{"compound": "CdHgZn2Se4", "space_group": "Amm2", "method": "PET-OMat-S (machine-learned potential)", "mean atomic volume [Å3/atom]": 27}
{"compound": "La2AsTe", "space_group": "R-3m", "system": "biaxially strained by +1% in the (11-20) plane, cell otherwise fixed", "method": "r²SCAN", "remark": "without LO-TO splitting", "ω_max(Γ) [cm^-1]": 165}
{"compound": "GaAlAs2", "space_group": "Pmm2", "method": "MGGAC", "theoretical band gap [eV]": 2.2}
{"compound": "VTl2F4", "space_group": "I4/mmm", "system": "biaxially strained by +2.4% in the (001) plane, cell otherwise fixed", "method": "r²SCAN", "nearest-neighbor distance averaged over all atoms [Å]": 2.305, "distance from vanadium to the closest atom in its first coordination shell [Å]": 2.063, "d_max from V to its first coordination shell [Å]": 2.116}